{"compound": "zinc-blende carborundum", "system": "substitutional O on the C site (O_C), 1 × 10²⁰ cm⁻³ defects in the +1 charge state, 1 unpaired electron each, excluding scattering by free carriers", "method": "PBEsol (partly with r2SCAN force constants) + T-matrix and Boltzmann transport", "remark": "the same calculation in r2SCAN missed its lab check on dopants that give free carriers; leaves out scattering by the defect's spin or reorientation", "LTC at 300 K with the defect modelled solely by its mass difference ΔM [W/m·K]": 477}